DFT results

Crystal & System & Method & Remark & H–Pt bond length at the defect (64-site supercell, single k-point) [Å] \\
\hline
Si-I & complex formed by a H interstitial defect and a Pt substitutional, net charge -1, C1 with pseudo-Cs symmetry & RPBE at r2SCAN's lattice & the ground state's spin is unsure & 1.634 \\